crystal, space group, case, theory, remark, result
"bare Si(100), with buckled dimers (p(2×2))", -, "band of the N-C stretch of CH3 bonded to N (mixed with the C-C stretch of CH3 bonded to C; the lower in wavenumber of 2 such; 3 modes per cell) at the reacting site after the step Hf(NEtMe)4 → Hf(NEtMe)3* + NEtMe*, 1.2 nm² cell", PBEsol, "not checked against measurements; the product may have lower forms; rough, from few k-points", "infrared intensity per cell, sum of the two in-plane polarizations 330 km/mol"
monoclinic HfO2, P21/c, "Al on Hf's site next to S on O's site, charge 0, spin 1/2, on the O site with 3 Hf at a mean 2.08 Å, about C1 symmetry, nucleus: O with 1 Al at 2.09 Å, 2 Hf at 2.10 to 2.11 Å and 1 S at 2.28 Å, 2.28 Å from the atom with the most spin", DD-PBE0 on HSE06 geometries, this charge is never the stable one, ¹⁷O isotropic hyperfine coupling constant -72.8 MHz; anisotropic ¹⁷O hyperfine coupling constant b (A∥ = a + 2b) -56.1 MHz; ¹⁷O quadrupole coupling constant -4.45 MHz; ∫(ρ↑ − ρ↓) dV over the atom's Voronoi cell 0.338 electrons
hexagonal HfB2, No. 191, Be_i migration, optB86b-vdW on r2SCAN geometries, not checked against measurements; may not be converged with the cell's size, "formation energy of the highest transition state for Be migration, referenced to bulk Be 7.65 eV"
amorphous gallium zinc oxide with an atomic Ga:Zn ratio of 5:1, -, "O atom (bonded to 2 Ga and 2 Zn; 2.95 Å from the defect) at an O vacancy (charge 0; the missing O was bonded to 3 Ga; nearest metals Ga at 1.4 Å, Ga at 1.6 Å, Ga at 2.0 Å, Ga at 2.8 Å and Zn at 3.1 Å)", r2SCAN, "such values missed their lab check; a learned potential made the glass; the sign means little, as η is near 1", ¹⁷O quadrupole coupling constant (C_Q) 2.92 MHz; quadrupolar asymmetry 0.92
Ti substituting for Al at the coincidence interface of Al3Sc(111) with Ti(0001), -, "most stable site, one solute atom per 0.87 nm², matched at 1:4 surface cells, rotated by 0°, Ti strained by -1.6% and -1.6%", r2SCAN, "an idealized interface, with no sites tried inside the Ti", closest Ti-Al separation at the solute atom 2.84 Å; closest Ti-Sc separation at the solute atom 2.85 Å; local magnetic moment of the Ti solute from Hirshfeld analysis 1.25 μB; atomic volume of the Ti solute (Voronoi) 17.0 Å³
wurtzite AlN, -, "complex formed by Zn substituting for Al and interstitial H, charge +1, spin 1/2, about Cs symmetry, nucleus: Al with 4 N at 1.88 to 1.90 Å, 4.94 Å from the atom with the most spin, mean of 2 alike", HSE06, "rough, as it's sensitive to the k-mesh; the isotropic part lacks core polarization", smallest-magnitude principal value of the ²⁷Al hyperfine tensor -2.95 MHz; ²⁷Al principal hyperfine constant A_ii (middle in magnitude) -7.90 MHz; largest-magnitude principal value of the ²⁷Al hyperfine tensor -8.05 MHz
SnO2, P42/mnm, "rutile-type structure, in shear on (010) along [001], other stresses relaxed", PBEsol, -, shear force per unit deformed area at 21% shear strain 15.1 GPa; shear force per unit deformed area at 24.5% shear strain 16.6 GPa; shear force per unit deformed area at 28% shear strain 17.8 GPa; shear force per unit deformed area at 31.5% shear strain 18.9 GPa; shear force per unit deformed area at 35% shear strain 19.8 GPa; shear force per unit deformed area at 38.5% shear strain 20.5 GPa
ZnEt2 adsorbed on bare 4H-SiC(11-20), -, "coverage 0.93 per nm², reacted: split into ZnC2H5 (on C and Si) and C2H5 (on Si), 1 Zn-C bond opened", r2SCAN+rVV10, this method missed its lab check; other products may be lower, reactive adsorption energy from the gas (negative if exothermic) -3.57 eV
aqueous cleavage of the Si-Sb bond of SiH2(OH)-SbH2 (a cluster model of antimony-doped silicon) by HF2⁻ with NH4⁺, -, "3 further explicit waters, etchant at 1 mol/L, its parts already together, associative path", LC-ωPBE-D3(BJ)/SMD//B3LYP-D4, this method missed its lab check; the change with temperature is unreliable, per-bond log10 TST rate (rate in s⁻¹) for 1 M preassociated etchant at T = 80 °C 4.3
otherwise clean InAs(110), -, "reaction AsH2C(CH3)3(g) + CH3* → AsHC(CH3)3* + CH4(g) (exchange with a surface group; the molecule's H atom bonds to the surface group's C atom, and the rest of the molecule stays on the surface) at a surface In atom, a neighbouring As bears H, 1.57 nm² cell", rev-vdW-DF2//r2SCAN+rVV10, not checked against measurements, "ΔE_ads before reaction (negative if bound) -0.81 eV; overall reaction energy, from separated reactants to separated products -1.10 eV; energy of the adsorbed products relative to the separated reactants, before desorption -1.27 eV; E_des (product) 0.16 eV"
SiH2Cl2(ads) on diamond(111) with one C–H bond per topmost C atom, -, "coverage 1.14 per nm², intact", HSE06-D3//r2SCAN+rVV10, not checked against measurements, adsorbate binding energy E_b (more negative = stronger binding) -0.35 eV
amorphous indium gallium oxide with an atomic In:Ga ratio of 1:5, -, "O atom (neighbours Ga at 1.90 Å (which has 4 O), Ga at 1.98 Å (4 O), Ga at 2.01 Å (4 O); 1.87 Å from the defect) at an O vacancy (charge +2; the missing O was bonded to 3 Ga; nearest metals Ga at 1.8 Å, Ga at 1.9 Å, Ga at 3.3 Å, Ga at 3.5 Å and Ga at 3.6 Å), 1 eV broadening, energy scale calibrated to ZnO's measured peak", LAK with a full core hole on r2SCAN geometries, such values missed their lab check; a learned potential made the glass; includes a lasting rearrangement of the glass, "photon energy at which the O K-edge absorption cross section first reaches 0.25 Mb 532.20 eV; O K-edge XAS intensity-weighted average energy (IWAE, 528–548 eV) 538.57 eV; position of the 1st of 5 absorption peaks at the O K edge 533.2 eV; O K-edge photoabsorption peak location (no. 2 of 5) 537.2 eV; energy of the 3rd of 5 absorption maxima at the oxygen K edge 542.1 eV; O K-edge XAS peak position (4th of 5 peaks) 544.1 eV"
reaction Ru(dmpd)2* → Ru(CH3C(CH)CHC(CH2)CH3)(dmpd)* + H* on Ru(10-15) precovered with 11.8 H per nm², -, "1.69 nm² cell, dmpd: 2,4-dimethylpentadienyl", optB88-vdW//rev-vdW-DF2, the same calculation in rev-vdW-DF2 missed its lab check on clean surfaces' barriers; an adsorbed state may be short-lived, E_a from the adsorbed reactant 0.04 eV
beta-Ga2O3, C2/m, "C on O's site next to a vacancy of O, on the O site with 3 Ga neighbours at a mean 1.91 Å and the O site with 4 Ga neighbours at a mean 2.01 Å, net spin 1 μB at charge -1 and 0 μB at charge -2, in a metastable form at charge -2", HISS, one charge is never the lowest (negative U); the host also self-traps holes; such values missed their lab check, "PL FWHM (0 K, hole capture, initial charge -2) 0.51 eV"
interstitial F at the coincidence interface of Al-terminated θ-CuAl2(001) with Ta-terminated WC-type TaN(0001), -, "one solute atom per 1.08 nm², matched at 3:15 surface cells, rotated by 15°, TaN strained by 0.1% and -3.7%", RPBE, "not checked against measurements; an idealized interface, with no sites tried inside the TaN", "segregation energy of the most favorable segregation site, with respect to an interstitial site in bulk CuAl2 (negative for binding) -0.60 eV"
"clean NiSi(010) (Pnma setting, b the shortest axis)", -, "C atom (bonded to H and 2 C, and to Ni of the surface) of intact adsorbed RuCp2, coverage 0.89 per nm²", r2SCAN+rVV10, "the thin slab distorts; the surface is metastable, as it has a lower form; partly dissociated, with a bond stretched by over 18%", r(C-H) 1.08 Å; minimum bond distance r_min(C–C) 1.40 Å; d_max(C–C) 1.44 Å; C–Ni(surf) bond length 2.36 Å; height z (z = 0 at the top heavy atom of the adsorbate-free surface) 2.4 Å
hexagonal GaN, -, "complex formed by Ca substituting for Ga and interstitial Be, charge +1, atom: Be with 3 N at 1.59 to 1.67 Å and 5 Ga at 2.21 to 2.53 Å, part of the defect", PBEsol ΔSCF on r2SCAN geometries, "such values missed their lab check, which had only other elements", ΔE_B(Be 1s) relative to Be_Ga (q = -1) 1.81 eV
ligand redistribution WF6(g) + In(CH3)3(g) → W(CH3)F5(g) + In(CH3)2F(g), -, -, r2SCAN-D4//ωB97X-D3(BJ), not checked against measurements, reaction enthalpy ΔH_r (298 K) 56.1 kJ mol⁻¹
adsorbate-free Cu(111), -, "C atom (in C11H10Co2O5; bonded to O and Co, and to Cu of the surface; C-O 1.17 Å, C-Co 1.84 Å, C-surface Cu 2.05 Å; one of 2 alike) of the adsorbed product of the step CCTBA → CO* + C11H10Co2O5* (CCTBA dissociates at its Co-C bond), coverage 1.14 per nm²", r2SCAN+rVV10, the product may have lower forms, height z (z = 0 at the top heavy atom of the adsorbate-free surface) 2.1 Å
non-crystalline SiC hydrogenated to 42 at.% H (cell formula Si40C44H60), -, "reaction Si-C + HBr → Si-Br + H-C of one molecule with one Si-C bond, at one 1.9 Å bond picked for a low transition state, with the attacked Si bonded to 4 C, and the leaving C to 4 Si at angles of 84°, 104° and 136° to the bond", transition-state theory on r2SCAN+rVV10, "not checked against measurements; the glass is a bond-switching model; the highest of 2 saddles; the molecule is no longer intact at the start; rough, as the saddle's unstable mode wasn't resolved; no tunnelling or back reaction", "pre-exponential factor including the ZPE term at 25 °C (log10 of the value in s⁻¹) 11.7; log10 rate coefficient (s⁻¹, molecule already at the bond, 400 °C) 8.1; pre-exponential factor including the ZPE term at 400 °C (log10 of the value in s⁻¹) 12.1; log10 rate coefficient (s⁻¹, molecule already at the bond, 900 °C) 9.9; pre-exponential factor including the ZPE term at 900 °C (log10 of the value in s⁻¹) 12.2"
cubic NiSi2, No. 225, vanadium substituting for Ni, PBEsol on r2SCAN geometries, not checked against measurements, solution energy of V relative to bulk V and bulk Ni 1.38 eV
cubic MgO, No. 225, "Cr substituting for Mg, charge +1, spin 3/2, about Oh symmetry, nucleus: O with 1 Cr at 2.02 Å and 5 Mg at 2.12 to 2.21 Å, 2.02 Å from the atom with the most spin, mean of 6 alike", HSE06, -, atomic p spin population ρ_p (PAW sphere) 0.004 electrons
a-InGaZnO4 surface with an areal OH density of 6.9 × 10¹⁴ cm⁻², -, "reaction O-H* + InCp → O-In* + CpH (first ligand exchange), 1.16 nm² cell", r2SCAN+rVV10, one patch of a glass that a learned potential made, calculated thin-slab band gap with surface states for the starting surface 1.87 eV; calculated band gap of the thin slab at the transition state (surface states included) 1.22 eV
"dissociation of adsorbed SiH3Cl into adsorbed SiH3 and Cl on O-covered, Si-terminated tetragonal WSi2(112) (12.9 O nm⁻²)", -, 1.24 nm² cell, RPBE//rev-vdW-DF2, the surface itself rearranges; may include a further rebuilding of the surface; it binds differently on the clean surface, "coverage-induced shift of the transition-state energy from its clean-surface value, both relative to the gas phase 1.51 eV"